Computed values

* D024 TiPt3 (space group P63/mmc), (0001) surface, 11.2 Å film: r²SCAN surface energy σ 1.98 J m-2
* IrRh$_{2}$Pt intermetallic (space group P4/mmm), (110) facet, slab thickness = 3.8 Å: HSE06 (remark: doubtful: it includes the strain energy of another functional's geometry) surface energy σ 2.64 J m-2
* Zr$_{4}$SiC$_{2}$P (11$\bar{2}$0) (space group P$\bar{6}$m2), slab thickness = 5.0 Å: HSE06 (remark: doubtful: it includes the strain energy of another functional's geometry) surface energy σ 2.21 J m-2
* strontium zinc silicide (SrZnSi) (space group P6$_{3}$/mmc), (11$\bar{2}$0) facet, slab thickness = 6.4 Å: PBEsol surface energy σ 1.14 J m-2
* Hf$_{3}$MnIr$_{2}$ intermetallic (space group P4/mmm), (110) facet, slab thickness = 6.9 Å: HSE03 (remark: doubtful: it includes the strain energy of another functional's geometry) surface energy σ 1.44 J m-2
* Pd$_{2}$ZnIn$_{2}$ intermetallic (space group P4/mbm), (100) facet, slab thickness = 10.3 Å: optPBE-vdW (remark: doubtful: it includes the strain energy of another functional's geometry) surface energy σ 1.17 J m-2
* La$_{3}$Rh$_{2}$In$_{3}$ intermetallic (space group P$\bar{6}$2m), (10$\bar{1}$0) facet, slab thickness = 6.6 Å: PET-OMat-S (machine-learned potential) surface energy σ 0.76 J m-2
* zirconium oxide (Zr$_{2}$O) (space group Pnnm), (010) facet, slab thickness = 8.5 Å: HSEsol (remark: doubtful: it includes the strain energy of another functional's geometry) surface energy σ 2.78 J m-2
* BaZn2Sb2 (space group P-3m1), (11-20) surface, 9.1 Å film: PET-OMAD-S (machine-learned potential) surface energy σ 0.42 J m-2
* CrIr$_{5}$ intermetallic (space group P$\bar{6}$2m), (10$\bar{1}$0) facet, slab thickness = 4.1 Å: r²SCAN (remark: doubtful: it includes the strain energy of another functional's geometry) surface energy σ 3.05 J m-2
* indium gallium phosphide (In$_{3}$GaP$_{4}$) (space group I$\bar{4}$2m), (100) facet, slab thickness = 5.8 Å: MS-PBEl (remark: doubtful: it includes the strain energy of another functional's geometry) surface energy σ 0.77 J m-2
* vanadium carbide (V$_{3}$C) (space group Pnma), (010) facet, slab thickness = 16.4 Å: r2SCAN+rVV10 surface energy σ 3.56 J m-2
* Mg$_{3}$La intermetallic (space group P6$_{3}$/mmc), (0001) facet, slab thickness = 7.9 Å: PET-OMat-S (machine-learned potential) surface energy σ 0.71 J m-2
* iron silicide (Fe$_{10}$Si) (space group C2/m), (100) facet, slab thickness = 14.9 Å: r²SCAN surface energy σ 2.70 J m-2
* calcium tin sulfide (CaSnS$_{2}$) (space group P4/nmm), (100) facet, slab thickness = 8.1 Å: PBEsol surface energy σ 0.48 J m-2
* Zr4TaC4 (space group I4/m), (100) surface, 7.3 Å film: r²SCAN surface energy σ 2.33 J m-2